Calculated properties

A neutral Ni vacancy (V_Ni) in MnFePtNi (space group P4mm, no. 99) (32-atom cell) was studied in r²SCAN, where its density of states within about 0.4 eV of the Fermi level equals 0.570 states/eV per atom, its spin polarisation near the Fermi level equals -44.39 %, its net spin moment of the cell equals 62.48 μB and its largest spin moment on one atom equals 3.753 μB.

Within r²SCAN, BaCaTiNbO₆ (space group P4mm, no. 99) is found to have a density of states within about 0.4 eV of the Fermi level of 0.216 states/eV per atom.

KAu₄In₆ (space group P6̄m2, no. 187) was studied in WC, where its density of states within about 0.4 eV of the Fermi level equals 0.337 states/eV per atom.

Within GGA-PBEsol, AgCu₄Al₅ (space group Cm, no. 8) is found to have a density of states within about 0.4 eV of the Fermi level of 0.203 states/eV per atom.

Within GGA-PBEsol, Hf2TeSe3 (space group P-3m1) is found to have a density of states within about 0.4 eV of the Fermi level of 0.172 states/eV per atom.

Within r2SCAN+rVV10, TaWCo₆ (space group P6̄m2, no. 187) is found to have a density of states within about 0.4 eV of the Fermi level of 0.632 states/eV per atom, a spin polarisation near the Fermi level of -25.17 % and a largest spin moment on one atom of 0.720 μB.

Within r2SCAN+rVV10, a Bi substitutional on Se (Bi_Se) (next to 3 Sn) in TiSnSe₄ (space group P3̄m1, no. 164) (25% Bi) is found to have a density of states within about 0.4 eV of the Fermi level of 0.417 states/eV per atom.

Within r2SCAN+D4, MgZn2As2P4 (space group P-42m) is found to have a density of states within about 0.4 eV of the Fermi level of 0.245 states/eV per atom.

A Ge substitutional on Al (Ge_Al) in FeAl₂B₆ (space group R3̄m, no. 166) (6.25% Ge) was studied in GGA-PBE, where its density of states within about 0.4 eV of the Fermi level equals 0.211 states/eV per atom, its spin polarisation near the Fermi level equals 30.71 %, its net spin moment of the cell equals 14.71 μB and its largest spin moment on one atom equals 1.760 μB.

A Sn substitutional on In (Sn_In) (next to 4 As) in In₂GaAs₂Sb (space group P3m1, no. 156) (25% Sn) was studied in PBE+rVV10L, where its density of states within about 0.4 eV of the Fermi level equals 0.204 states/eV per atom.

NaLiPt4 (space group F-43m) was studied in SCAN (remark: doubtful), where its density of states within about 0.4 eV of the Fermi level equals 0.363 states/eV per atom.

A Cl substitutional on Se (Cl_Se) in a sheet of TaSe₂ (12.5% Cl) was studied in r²SCAN, where its density of states within about 0.4 eV of the Fermi level equals 0.425 states/eV per atom.

Within LDA, BaAu₅ (space group P6/mmm, no. 191) is found to have a density of states within about 0.4 eV of the Fermi level of 0.384 states/eV per atom.

A N substitutional on C (N_C) in tetragonal LaC₂ (space group I4/mmm, no. 139) (1 in 16) was studied in r2SCAN+rVV10, where its density of states within about 0.4 eV of the Fermi level equals 0.324 states/eV per atom.

A P substitutional on N (P_N) in Ti₂CN (space group I4₁/amd, no. 141) (1 in 8) was studied in GGA-PBEsol, where its density of states within about 0.4 eV of the Fermi level equals 0.311 states/eV per atom.

A neutral N vacancy (site 1 of 3) in Hf3Ti2N5 (space group R-3m) (40-atom cell) was studied in r2SCAN+SOC, where its density of states within about 0.4 eV of the Fermi level equals 0.366 states/eV per atom.

Within GGA-PBE, a neutral Sr vacancy (V_Sr) (6-fold site) in Sr₃Hg₂ (space group P4/mbm, no. 127) (30-atom cell) is found to have a density of states within about 0.4 eV of the Fermi level of 0.848 states/eV per atom.

Within GGA-PBE, an O substitutional on N (O_N) (next to 6 Ti) in Ti₃InN₄ (space group Pm3̄m, no. 221) (1 in 16) is found to have a density of states within about 0.4 eV of the Fermi level of 0.392 states/eV per atom.

Within r2SCAN+D3(BJ), LuTiSi (space group P4/nmm, no. 129) is found to have a density of states within about 0.4 eV of the Fermi level of 0.800 states/eV per atom.

Within GGA-PBEsol, an Al substitutional on Si (Al_Si) (site 4 of 4) in TiTaSi₄ (space group C2, no. 5) (1 in 20) is found to have a density of states within about 0.4 eV of the Fermi level of 0.380 states/eV per atom.

Within GGA-PBE, a neutral N vacancy (V_N) (site 1 of 3) in ordered Zr₀.₂₅Ti₁.₇₅N (space group Amm2, no. 38) (24-atom cell) is found to have a density of states within about 0.4 eV of the Fermi level of 0.660 states/eV per atom.

Within GGA-PBE, B2 CoGa (remark: doubtful) is found to have a density of states within about 0.4 eV of the Fermi level of 0.599 states/eV per atom.

Within r²SCAN, B2 TiRu (space group Pm-3m) is found to have a density of states within about 0.4 eV of the Fermi level of 0.247 states/eV per atom.

A S substitutional on F (S_F) in Ta₂F (space group Fmmm, no. 69) (1 in 12) was studied in r2SCAN+D3(BJ)-ATM, where its density of states within about 0.4 eV of the Fermi level equals 0.615 states/eV per atom.

A neutral N vacancy (V_N) (site 1 of 3) in Ta₂Nb₂CN₃ (space group P3m1, no. 156) (32-atom cell) was studied in GGA-PBE, where its density of states within about 0.4 eV of the Fermi level equals 0.363 states/eV per atom.

TaMo (space group Cmmm) was studied in GGA-PBE, where its density of states within about 0.4 eV of the Fermi level equals 0.732 states/eV per atom.

Within LDA, a Cl substitutional on Te (Cl_Te) (site 1 of 3) in Hf₂ZrSe₃Te₃ (space group P3m1, no. 156) (8.33% Cl) (remark: doubtful) is found to have a density of states within about 0.4 eV of the Fermi level of 0.237 states/eV per atom.

A neutral Pt interstitial (Ptᵢ) in BaPtSi₃ (space group I4mm, no. 107) (25-atom cell) was studied in GGA-PBE, where its density of states within about 0.4 eV of the Fermi level equals 0.307 states/eV per atom.

GeSi₂C₂Sn (space group P3m1, no. 156) was studied in GGA-PBEsol (remark: doubtful), where its density of states within about 0.4 eV of the Fermi level equals 0.123 states/eV per atom.

ordered Hf₀.₅Ti₀.₅Si₂ (space group F222, no. 22) was studied in GGA-PBEsol, where its density of states within about 0.4 eV of the Fermi level equals 0.339 states/eV per atom.

An Au substitutional on Mg (Au_Mg) (next to 4 In and 8 Mg) in Mg₆AgIn (space group P4/mmm, no. 123) (1 in 24) was studied in optB88-vdW, where its density of states within about 0.4 eV of the Fermi level equals 0.393 states/eV per atom.

A neutral Ag vacancy (V_Ag) in AuAgIn (space group F4̄3m, no. 216) (24-atom cell) was studied in GGA-PBEsol (remark: doubtful), where its density of states within about 0.4 eV of the Fermi level equals 0.385 states/eV per atom.